{"formula": "gallium nitride (000-1)/ZrRu interface", "xc": "r²SCAN", "interfacial energy [J/m^2]": 1.09}
{"formula": "tungsten diselenide (0001)/MgPSe3(0001)", "xc": "r²SCAN+rVV10 with HSE06 band edges", "valence band offset of WSe2 with respect to MgPSe3 [eV]": 1.66, "conduction band offset of WSe2 with respect to MgPSe3 [eV]": 0.07}